Computed values

α-cristobalite SiO2(101) slab bearing 4.9 single silanols (≡Si-OH) per square nanometer of surface, band of the bend of OH bonded to Si (mixed with the bend of OH bonded to Hf and Si; one mode per cell) at the reacting site after the step Hf-O-H* + Ti(OMe)4 → Hf-O-Ti(OMe)3* + MeOH (earlier: HfCl4 binds at O-H and loses Cl as HCl, then H2O replaces the grafted group's Cl with OH, releasing HCl (three times)), 1.6 nm² surface cell by rev-vdW-DF2 (remark: not checked against measurements; the product may have lower forms) → I_IR per cell (E ⊥ surface) 130 km/mol
H loss from adsorbed CH3CH2OH to give CH3CH2O* and H* on Ir(111) after preadsorption of 1.9 C5H5 per nm², supercell area of 1.61 nm² by harmonic transition-state theory on RPBE//rev-vdW-DF2 (remark: the layer has a lower arrangement that the search missed) → log10 of the reverse reaction rate per site in s⁻¹ at unit coverages and 300 °C 8.6
amorphous Ga-Zn-O with Ga:Zn = 1:1, O atom (neighbours Ga at 1.82 Å (which has 3 O), Zn at 1.90 Å (4 O), Ga at 1.96 Å (5 O); 3.02 Å from the defect) at an O vacancy holding one H (charge 0; as H on metal; the missing O was bonded to 1 Ga and 3 Zn; nearest metals Zn at 1.8 Å, Zn at 1.9 Å, Ga at 1.9 Å, Ga at 2.9 Å and Zn at 3.0 Å) by HSE06 on r²SCAN geometries (remark: a learned potential made the glass; it may ionize in a larger cell; this form is never the stable one in HSE06) → s-projected atomic spin population (PAW sphere) 0.008 electrons, on-site p spin magnetisation within the PAW radius 0.043 electrons
ZrO2 in the tetragonal P42/nmc structure with Tb replacing 12.5% of the cations, charge-balanced by vacancies on 3.12% of the O sites, zero stress, one Zr28Tb4O62 special quasirandom structure (SQS) by r²SCAN+rVV10 → cell volume divided by the number of cation sites 34.03 Å³
polar o-phase (Pca21) Hf0.5Zr0.5O2 (010) film with 6 layers of metal ions and vacuum on both sides, polar axis c, Hf and Zr in alternate planes, 2×1 cell, bare, doped with 1 Ti for Hf per 53 Å² cell, dopants in the outermost cation layer by r²SCAN+rVV10 (remark: not checked against measurements) → average ECN of Ti 3.8, avg. bond length (Ti) 1.860 Å, average Bader charge of Ti 2.24 e, average change in the vectors between bonded atoms far from any dopant 0.00 Å
4H-carborundum, phosphorus–nitrogen defect pair (P_C–N_C), lowest-energy structure taken separately for each charge by DD-r²SCAN (remark: the pair may not be bound; not checked against measurements) → ΔV_rel (q = +2, E_F = E_V) 8.9 Å³, relaxation volume in charge state +2 with the Fermi level at the conduction band minimum 9.9 Å³, change in formation energy per unit tensile biaxial strain in the (001) plane for charge state +2 with the Fermi level at the valence band maximum -313 meV/%, first derivative of the defect formation energy with respect to tensile strain, [100] uniaxial stress, q = +2, Fermi level pinned at the top of the valence band -125 meV/%
an As vacancy near the interface of pseudomorphic Al0.25Ga0.75As on GaAs(001), 9.2 Å into the GaAs from interface 1, at a site bonded to 4 Ga by HISS (remark: one site in one model; the same calculation in HSE06 missed its lab check) → thermodynamic charge transition level ε(+3/+1) referenced to the GaAs valence band maximum 0.17 eV, thermodynamic charge transition level ε(+1/-1) referenced to the GaAs valence band maximum 0.96 eV
Si52N56H16 supercell representing Si-rich amorphous SiN:H with 13 at% H, reaction Si-H + NH3 → Si-NH2 + H2 of one molecule with one Si-H bond, at one 1.49 Å bond picked as typical, with the attacked Si bonded to 1 H, 2 N and 1 Si, and the leaving H to 1 Si, in the product by r²SCAN+rVV10 (remark: the glass is a bond-switching model) → Si(attacked)–N(molecule) distance 1.71 Å
gaseous Ir(SiH3)(CO)3, name: tricarbonyl(silyl)iridium by G0W0@ωB97X-D3(BJ)//ωB97X-D3(BJ) (remark: not checked against measurements) → ionisation energy of occupied level 13, counted from the highest, degenerate levels grouped 17.9 eV, ionisation energy of occupied level 14, counted from the highest, degenerate levels grouped 19.5 eV, ionisation energy of occupied level 15, counted from the highest, degenerate levels grouped 20.2 eV, ionisation energy of occupied level 16, counted from the highest, degenerate levels grouped 35.4 eV
Cr segregant at the Ti-terminated Ru(0001)/TiN(111) coincidence interface, 1.01 nm² of interface per solute atom, surface cell ratio 16:13, relative rotation 13.9°, residual TiN strain 0.3% / 0.3% by DFT-PBEsol (remark: the same calculation in r2SCAN missed its lab check; an idealized interface, with no sites tried inside the TiN; the conductor would break within itself first) → Rice-Wang strengthening energy per solute atom (positive = strengthening, negative = embrittling), solute remaining on the TiN surface 1.54 eV
Si3Ge (P-4m2) with Sn on 0.521% of the Si sites (1.9×10²⁰ cm⁻³), ordered alloy, periodic array of neutral dopants, site beside 2 Si and 2 Ge, at the undoped r2SCAN lattice, site symmetry mm2, no spin-orbit coupling by TASK on r²SCAN geometries (remark: not checked against measurements; another form is close in energy, and other methods may prefer it) → conduction valley energy at k = 0.33·Z (from Γ) relative to the CBM in the undoped host 0.254 eV, change on doping in the energy of the conduction valley at 0.33 of the way from Γ to Z relative to the band edge 0.000 eV
hydroxylated (0001) face of La2O3 in the hexagonal phase with an areal density of 10.0 OH per nm², band of the antisymmetric La-O stretch of O bonded to three La and Si (mixed with the skeletal bend at Si bonded to three C and O; skeletal bend at La bonded to six O; one mode per cell) at the reacting site after the step O-H* + SiMe3(NMe2) → O-SiMe3* + HNMe2, 1.2 nm² surface cell by DFT-PBEsol (remark: one of several forms of this termination; the product may have lower forms) → average length of the stretching bonds 2.905 Å
Ge (germanium), vacancy–gallium defect pair (V_Ge–Ga_Ge), at the measured lattice, charge -1, atom: Ge with 1 Ga at 2.42 Å and 3 Ge at 2.44 to 2.47 Å, 2.4 Å from the defect by HSE06 ΔSCF on r²SCAN geometries (remark: such values missed their lab check; the ground state's spin is unsure; one k-point can split like atoms by about 0.3 eV) → change in germanium 2p binding energy from its perfect-crystal value -0.42 eV
anatase TiO2 (I41/amd), Co on Ti's site, charge 0, spin 1/2, about C2v symmetry, nucleus: Co with 6 O at 1.77 to 1.92 Å, part of the defect and with the most spin by DFT-HSE06 (remark: a lower, rearranged state exists) → net spin within the atom's Voronoi cell 0.937 electrons, s-projected spin magnetization within the atom's PAW sphere 0.004 electrons, spin-up minus spin-down p occupation in the atom's PAW sphere 0.012 electrons, N_d↑ − N_d↓ in the atom's PAW sphere 0.913 electrons
LiF(100) surface, ligand transfer F* + SiF2Cl2 → Cl* + SiF3Cl, which hands Cl to a top Li atom (originally bonded to 5 F), 1.18 nm² supercell by ωB97M-V//r²SCAN+rVV10 (remark: r2SCAN+rVV10 missed its lab check on barriers; a lower path may exist) → forward activation barrier starting from the adsorbed reactant 0.79 eV, ΔE_TS (relative to the separated reactants) 0.38 eV, reverse barrier height referenced to the adsorbed products 0.96 eV, overall energy barrier, desorption included (largest energy rise from any state to any later state) 0.79 eV
rutile GeO2 (P42/mnm), Al on Ge's site next to N on O's site, charge +1, spin 1/2, about C1 symmetry, nucleus: N with 1 O at 1.42 Å, 1 Al at 1.89 Å and 1 Ge at 1.94 Å, part of the defect and with the most spin by DFT-HSE06 (remark: this charge is never the stable one) → ¹⁴N isotropic hyperfine coupling constant 39.1 MHz, nitrogen-14 anisotropic hyperfine parameter (A∥ − a)/2 42.4 MHz, ¹⁴N NQCC -6.53 MHz, nuclear quadrupole coupling asymmetry η 0.74, net spin within the atom's Voronoi cell 0.790 electrons, s-projected spin magnetization within the atom's PAW sphere 0.024 electrons
Al diffusion along the Σ3 (110) twist grain boundary in bcc Mo by DFT-r2SCAN (remark: this method missed its lab check) → diffusion activation energy along [1-12], including any defect formation 3.80 eV, diffusion activation energy along [1-1-1], including any defect formation 3.54 eV, minimum activation energy over directions, referenced to bulk diffusion -0.91 eV, difference between grain-boundary and bulk activation energies plus segregation energy (lowest-barrier direction) -0.88 eV
HfO2 (Pca21), interstitial Fe, with the pure elements as reservoirs by rev-vdW-DF2 with HSE06 band edges (remark: a lower state may be missing; not checked against measurements) → formation energy (E_F = E_g/2) 3.83 eV, energetically most favorable charge state, Fermi level halfway between VBM and CBM 2 e
Cs adatom on free-standing monolayer 2H-MoS2 by rev-vdW-DF2 (remark: a further charge may be stable) → ground-state charge for electron chemical potential at midgap 1 e
alpha-aluminum(III) oxide, hafnium–calcium defect pair (Hf_Al–Ca_Al), charge -1, spin 1/2, about C3 symmetry, nucleus: O with 3 Al at 1.83 to 1.97 Å and 1 Hf at 2.06 Å, 2.06 Å from the atom with the most spin, mean of 3 alike by DD-PBE0 on HSE06 geometries → ¹⁷O hyperfine coupling (A_xx + A_yy + A_zz)/3 1.45 MHz, anisotropic part b of the ¹⁷O hyperfine interaction (A∥ = a_iso + 2b) -3.00 MHz, ¹⁷O quadrupole coupling constant 2.62 MHz, net spin within the atom's Voronoi cell 0.042 electrons
monoclinic zirconium(IV) oxide (P2_1/c), niobium–chlorine defect pair (Nb_Zr–Cl_O), charge +1, spin 1/2, on the O site with 3 Zr at a mean 2.09 Å, about C1 symmetry, nucleus: O with 1 Nb at 2.03 Å and 3 Zr at 2.16 to 2.29 Å, 2.03 Å from the atom with the most spin by DFT-HSE06 → ¹⁷O hyperfine coupling (A_xx + A_yy + A_zz)/3 -1.47 MHz, anisotropic part b of the ¹⁷O hyperfine interaction (A∥ = a_iso + 2b) -8.05 MHz, ¹⁷O quadrupole coupling constant -1.00 MHz, nuclear quadrupole coupling asymmetry η 0.74, net spin within the atom's Voronoi cell 0.056 electrons, spin-up minus spin-down p occupation in the atom's PAW sphere 0.024 electrons
an Al vacancy near the interface of pseudomorphic Al0.25Ga0.75N on GaN(0001), 6.1 Å into the Al0.25Ga0.75N from interface 2, the N face, (000-1), of GaN against Al0.25Ga0.75N, at a site bonded to 4 N by HISS (remark: one site in one model; a broken-symmetry spin state; the same calculation in HSE06 missed its lab check) → spacing of the (q/q−1) and (q+1/q) charge transition levels, U_eff = ε(q/q−1) − ε(q+1/q), at q = 0 0.24 eV
In substituting for Hf near the a-HfO2/a-InGa3Zn2O8 interface, d = 5.7 Å from interface 1 into a-HfO2, local coordination 7 × O by TASK (remark: one site in one model; a metastable level in HSE06; the glass itself may hold the carrier; the same calculation in HSE06 missed its lab check) → 0/-1 trap level above the valence band edge of amorphous InGa3Zn2O8 0.43 eV
reactant complex (RC) of SnCl2 + (CH3)3CNH2 → Sn((CH3)3CNH)Cl + HCl, a gas-phase protolysis, in the singlet electronic state by PW6B95-D3(BJ)//ωB97X-D3(BJ) (remark: not checked against measurements) → relative enthalpy at 298 K (vs. separated reactants) -104.0 kJ mol⁻¹
β-trisilicon tetranitride, hydrogen–vacancy defect pair (H_i–V_Si), total magnetization (μB): 0 for q = -1, 1 for q = -2, metastable minimum for q = -2 by DFT-r2SCAN (remark: one charge is never the lowest (negative U); this method missed its lab check) → (−/2−) level relative to the valence band maximum 1.70 eV, (−/2−) level's depth below the conduction band minimum 3.29 eV
AlCpI2 adsorbed on Al-terminated D023-ZrAl3(110) by optB88-vdW//rev-vdW-DF2 (remark: the same calculation in rev-vdW-DF2 missed its lab check on binding energies; some starts fell apart, so it may be short-lived) → ΔG of adsorption at 200 °C and a pressure of 10 Pa, harmonic adsorbate model -1.09 eV, ΔG of adsorption at 300 °C and a pressure of 10 Pa, harmonic adsorbate model -0.81 eV, ΔG of adsorption at 400 °C and a pressure of 10 Pa, harmonic adsorbate model -0.54 eV
amorphous In-Zn-O with In:Zn = 5:1, hydroxyl's O at an O vacancy holding two H (charge +2) by r²SCAN ΔSCF (remark: a learned potential made the glass; without the cell's charged background, about 0.2 eV higher per unit of positive charge; some sites include a lasting rearrangement of the glass) → O 1s core-level shift (CLS) averaged over 7 sites and referenced to the mean O binding energy in the defect-free film 1.55 eV, O 1s BE shift vs. the defect-free film's O mean (lowest of 7 sites) 1.23 eV, O 1s core-level binding energy shift relative to the O average in the defect-free film (maximum over 7 sites) 1.85 eV
InP (indium monophosphide) (F-43m), Mg on In's site at the In core of the 30° Shockley partial, Burgers vector 1/6⟨112⟩, line along ⟨110⟩, glide plane (111), core structure: glide set, with its core atoms paired along the line, one defect per 16.7 Å of line by DFT-r2SCAN (remark: this method missed its lab check in Si; includes the potential of a charged line, which depends on the cell) → dislocation binding energy for a Fermi level 0.56 eV above the valence band maximum, positive if attractive 0.65 eV, dislocation binding energy for a Fermi level 1.01 eV above the valence band maximum, positive if attractive 0.03 eV
dissociation of adsorbed SiF2I2 into adsorbed SiF2I and I on the Si/Ti-terminated Ti5Si3(0001) surface by harmonic transition-state theory on r²SCAN+rVV10//rev-vdW-DF2 (remark: the same calculation in rev-vdW-DF2 missed its lab check on barriers; run without spin, with rev-vdW-DF2's change with spin added; the program warned about an electronic state; an adsorbate has partly split; it probably has a faster way to split) → log10 of the forward rate constant in s⁻¹ at 200 °C 11.0, log10 of the forward rate constant in s⁻¹ at 300 °C 11.3, log10 of the forward rate constant in s⁻¹ at 400 °C 11.5
bare α-MoO3(010), recoil ejection of O from the surface, outward normal impulse on the oxygen atom, bound to the surface via 2 molybdenum neighbors and recessed 1.95 Å from the highest atom, recoil energy 10.34 eV, one trajectory in a 1.29 nm² cell at 0 K by r²SCAN molecular dynamics → displacement of O along the outward surface normal after 61.06 fs 3.55 Å, displacement of O along the outward surface normal after 82.06 fs 4.05 Å, displacement of O along the outward surface normal after 105.27 fs 4.56 Å, displacement of O along the outward surface normal after 125.55 fs 5.02 Å, displacement of O along the outward surface normal after 149.55 fs 5.57 Å
Ni→Al substitution (Ni in place of Al) at the Σ3 (112)[1-10] symmetric tilt GB in CsCl-structure RhAl, solute concentration at the boundary of 1 atom/0.87 nm² by DFT-PBEsol (remark: not checked against measurements) → Rice-Wang change in work of separation per solute atom, solute at its most stable site on either fracture surface (negative if embrittling) 0.75 eV
gaseous Pt(OH)(dmap), name: (1-dimethylamino-2-propoxo)(hydroxo)platinum by ωB97M-V//ωB97X-D3(BJ) → Pt(5d) character of the attached electron's orbital at the anion's equilibrium geometry 42 %, Pt(6s) character of the attached electron's orbital at the anion's equilibrium geometry 31 %, N(2p) character of the attached electron's orbital at the anion's equilibrium geometry 12 %, O(2p) character of the attached electron's orbital at the anion's equilibrium geometry 5 %, root-mean-square (RMS) radius of the orbital occupied by the extra electron in the geometry-optimized anion 1.8 Å